{"formula": "trigonal NaCaLaF6", "sg": "P3, trigonal", "case": "(0001)-plane biaxial strain: -1%", "xc": "r2SCAN+SOC", "calculated band gap [eV]": 7.45}